## hexagonal Ga₂O₄Sr (space group P6₃)
r²SCAN results
maximum directional lattice thermal conductivity at 300 K from the Boltzmann transport equation with r2SCAN: 1.12 W m⁻¹ K⁻¹

## CdZn4S5 (space group I-4)
r²SCAN results
formation energy from the elements: -0.9 eV/atom

## tetragonal BaIrSi (space group P4/nmm)
the Boltzmann equation for a metal (r²SCAN, scaled by Ziman's formula, with PBEsol's spin-orbit correction) results
ρ_ph(77 K) from Ziman's formula (r2SCAN, with any SOC correction): 8.64 μΩ-cm

## tetragonal Ba₁₀O₃Sb₄ (103) (space group I4/mmm)
r²SCAN results
surface formation energy: 0.4 J/m^2